Computed values

AlMgAc3S7 [P6_3, No. 173]
functional: r2SCAN meta-GGA
mean Bader charge (Mg): 1.69 e
mean Bader charge (Al): 2.35 e
mean Bader charge (Ac): 2.12 e
mean Bader charge (S): -1.49 e

double perovskite TaCrCa2O6
functional: r²SCAN+U
mean Bader charge (Ca): 1.60 e
mean Bader charge (Cr): 1.90 e
mean Bader charge (Ta): 2.97 e
mean Bader charge (O): -1.35 e

CoCeKF6 [P-31c, No. 163]
functional: r²SCAN+U
mean Bader charge (K): 0.91 e
mean Bader charge (Ce): 2.33 e
mean Bader charge (Co): 1.54 e
mean Bader charge (F): -0.80 e

Nb2TiSi6 [C222, No. 21]
functional: r2SCAN meta-GGA
mean Bader charge (Ti): 1.28 e
mean Bader charge (Nb): 0.88 e
mean Bader charge (Si): -0.51 e